1. RuPSe in P21/c: HSE calculated bandgap energy 0.8 eV